Calculated properties

* monoclinic HfO2 (P2_1/c, no. 14), Hf-site W neighboring Hf-site Sc, charge +2, spin 1/2, about C1 symmetry, nucleus: O with 2 Hf at 2.14 to 2.25 Å and 1 Sc at 2.18 Å, with the most spin: HSE06 hybrid DFT p-projected spin magnetization within the atom's PAW sphere 0.669 electrons
* wurtzite GaN (P6_3mc, no. 186), Ga-site Sr, charge +1, spin 1, about Cs symmetry, nucleus: N with 4 Ga at 1.92 to 1.96 Å, 2.84 Å from the atom with the most spin, mean of 2 alike: HSE06 hybrid DFT p-projected spin magnetization within the atom's PAW sphere 0.045 electrons
* alpha-Al2O3 (R-3c), Ni on Al's site, charge 0, spin 1/2, about C1 symmetry, nucleus: O with 3 Al at 1.84 to 1.96 Å and 1 Ni at 2.01 Å, 2.01 Å from the atom with the most spin: HSE06 hybrid DFT p-projected spin magnetization within the atom's PAW sphere 0.056 electrons
* beta-Ga2O3, Ga-site Hf neighboring Ga-site Fe, charge +1, spin 5/2, on the Ga site with 6 O at a mean 2.00 Å and the Ga site with 6 O at a mean 2.00 Å, about C1 symmetry, nucleus: O with 2 Ga at 1.84 to 1.95 Å and 1 Fe at 1.92 Å, 1.92 Å from the atom with the most spin: HSE06 hybrid DFT p-projected spin magnetization within the atom's PAW sphere 0.126 electrons
* wurtzite AlN, Al-site Os, charge +3, spin 1, about C3v symmetry, nucleus: N with 1 Os at 1.86 Å and 3 Al at 2.00 to 2.03 Å, 1.86 Å from the atom with the most spin, mean of 3 alike: HSE06 hybrid DFT p-projected spin magnetization within the atom's PAW sphere 0.084 electrons
* monoclinic ZrO2 (P21/c), Ga on Zr's site next to interstitial F, charge -1, spin 1/2, about C1 symmetry, nucleus: O with 1 O at 2.07 Å and 3 Zr at 2.09 to 2.17 Å, 2.07 Å from the atom with the most spin: HSE06 hybrid DFT (remark: this charge is never the stable one) p-projected spin magnetization within the atom's PAW sphere 0.306 electrons
* alpha-quartz SiO2 (P3_221, no. 154), Si-site Ag, charge +1, spin 1, about C1 symmetry, nucleus: O with 1 Si at 1.63 Å and 1 Ag at 1.89 Å, 2.88 Å from the atom with the most spin: HSE06 hybrid DFT (remark: a lower, rearranged state exists; may be spin-contaminated) p-projected spin magnetization within the atom's PAW sphere -0.216 electrons
* HfZrO4 (Pc, no. 7), Zr-site La neighboring Hf-site La, polar orthorhombic phase, Hf and Zr in alternate (001) planes, charge -1, spin 1/2, about C1 symmetry, nucleus: O with 2 Hf at 2.07 to 2.11 Å and 1 Zr at 2.16 Å, 2.68 Å from the atom with the most spin: HSE06 hybrid DFT (remark: this charge is never the stable one; the defect's images may have set the spin's place) p-projected spin magnetization within the atom's PAW sphere 0.031 electrons